Computed values

Task: estimate the r²SCAN+rVV10 result for the yttrium copper antimonide Y₂CuSb₄ (P4̄m2).
Answer: volume 25.0 Å³ per atom

Task: estimate the DFT-r2SCAN result for the (001) surface of ScTi4N6 (Cmcm).
Answer: surface energy 1.71 J/m²

Q: What does optB86b-vdW give for I₃La₄Te₂ (P3̄m1)?
A: The volume is 36.2 Å³ per atom.

Task: estimate the DFT-r2SCAN result for the (061) surface of Y2Cu2Ag (Cmmm).
Answer: surface energy 1.17 J/m²

Task: estimate the DFT-r2SCAN result for intermetallic Nb₂Be₃Al (112̄0) (P6₃/mmc).
Answer: surface energy 2.58 J/m²

Task: estimate the rev-vdW-DF2 result for the scandium indium selenide ScIn₂Se₄ (R3̄m).
Answer: formation energy -0.86 eV per atom

Q: What does r²SCAN, against HSE06's band edges give for a manganese interstitial defect in black zinc diphosphide?
A: The defect's donor level, below the conduction-band bottom is 0.34 eV and the defect's deepest level, from the nearer band edge is 0.34 eV.

Task: estimate the the study of a defect in HSE06 (with r²SCAN+rVV10's lattice and size correction) result for Sb on Mg's site in Mg2CdZnSe4 (I-42m).
Answer: defect's donor level by HSE06, below the conduction-band bottom 0.60 eV, defect's acceptor level by HSE06, above the valence-band top 2.59 eV and defect's deepest level by HSE06, from the nearer band edge 0.60 eV

Task: estimate the DFT-PBEsol result for intermetallic Zr₄PdCd (P4/mmm).
Answer: density 7.85 g/cm³, energy above competing phases 14 meV/atom and states at Fermi level 0.82 per eV per atom

Task: estimate the the study of doping limits (r²SCAN, against HSE06's band edges) result for the strontium oxide SrO₃ (Aea2).
Answer: p-type doping limit above the valence-band top -0.72 eV

Q: What does QSGW give for Ag₂CdSSnTe₃ (Cm)?
A: The least direct gap by QSGW is 1.01 eV.

Q: What does DFT-HSE06 give for the copper zinc indium sulfide Cu₂ZnIn₂S₅ (I4̄2d)?
A: The calculated band gap is 1.49 eV.

Q: What does r²SCANh give for the titanium vanadium oxide TiV₂O₇ (Pa3̄)?
A: The calculated band gap is 3.23 eV.

Task: estimate the DFT-r2SCAN result for intermetallic Ba₂AgZn₃ (Fmmm).
Answer: density 5.59 g/cm³, energy above competing phases 26 meV/atom, cohesive energy 2.11 eV/atom and states at Fermi level 0.62 per eV per atom

Task: estimate the the study of adsorption in BEEF-vdW (on RPBE's structures) result for the (201) surface plane of molybdenum chromium boride Mo₂CrB₂ (P4/mbm).
Answer: spread of the adsorption energy of H over BEEF-vdW's ensemble 0.06 eV, spread of the adsorption energy of CO over BEEF-vdW's ensemble 0.12 eV and spread of the adsorption energy of H less that of CO over BEEF-vdW's ensemble 0.08 eV

Q: What does r²SCAN+rVV10 give for Zr2Ir (I4/mcm)?
A: The shear modulus is 34 GPa and the Young's modulus is 95 GPa.

Task: estimate the r²SCAN+rVV10 result for tr6-calcium digermanide.
Answer: shear modulus 40 GPa and Young's modulus 98 GPa

Q: What does r²SCAN+rVV10 give for CoCr3Te8 (C2/m)?
A: The exfoliation energy without the dispersion term is 11.1 meV/Å².

Task: estimate the DFT-r2SCAN result for the dysprosium cobalt iodide Dy₂Co₂I (P6₃/mmc) (remark: 4f moments left out; the magnetic order is undecided).
Answer: largest atomic moment 1.65 μB, magnetisation 0.28 T, size of the spin polarisation at Fermi level 19 % and lead of parallel spins over the best other order 3 meV per magnetic atom

Q: What does DFT-r2SCAN give for the (112̄0) surface plane of titanium vanadium oxide TiVO₃ (R3c)?
A: The adsorption energy of H by r2SCAN is -0.70 eV, the adsorption energy of N by r2SCAN is -0.69 eV and the adsorption energy of H less that of N by r2SCAN is -0.006 eV.

Task: estimate the the study of adsorption in HSE06+D4 (starting from r²SCAN's structures) result for the (0001) surface plane of niobium aluminum tin carbide Nb₄AlSnC₂ (P6̄m2).
Answer: adsorption energy of O by HSE06+D4 -2.85 eV

Task: estimate the r²SCAN+rVV10 result for the gold aluminum selenide AuAlSe₂ (P4₂/m).
Answer: net magnetic moment 0.00 μB per atom

Task: estimate the the study of doping limits (r²SCAN+rVV10, against HSE06's band edges) result for Cu2MgSiS4 (Pmn21).
Answer: n-type doping limit below the conduction-band bottom 2.04 eV and p-type doping limit above the valence-band top 0.14 eV

Q: What does DFT-r2SCAN give for the (113) surface plane of platinum indium silicide Pt₅InSi (P4/mmm)?
A: The surface energy is 1.73 J/m².